DFT results

- barium manganese cobalt phosphide BaMnCoP2, (100) thin film, approximately 8 Å thick, with Ni on the outermost Mn sites: PBEsol mean nearest-neighbor separation 2.371 Å, separation of the outermost nuclei along the surface normal 5.982 Å, nearest-neighbour distance from a substitution site to the rest of the slab 2.117 Å
- Zr4TiC5 (space group R-3m), neutral Ti-on-Zr antisite (site 1 of 2), 30-atom cell, from the pure elements: LDA (remark: doubtful: it includes the strain energy of another functional's geometry) E_f 0.73 eV